Q: What does HSE06 give for an indium dopant on a hafnium site in baddeleyite-type HfO2 (net spin 2 μB at charge +1 and 1 μB at charge 0) (remark: the same atoms are lower as another defect; the host itself traps this carrier about as well)?
A: The (+1/0) charge transition level above the VBM is 0.37 eV and the (+1/0) charge transition level below the CBM is 5.35 eV.

Task: estimate the DD-r²SCAN result for a phosphorus dopant on a silicon site complexed with hydrogen at an interstitial site in β-Si3N4 (net spin 1 μB at charge +1 and 0 μB at charge 0) (remark: it has rearranged away from the named sites; one charge is never the lowest (negative U)).
Answer: (+1/0) charge transition level above the VBM 1.89 eV and (+1/0) charge transition level below the CBM 5.06 eV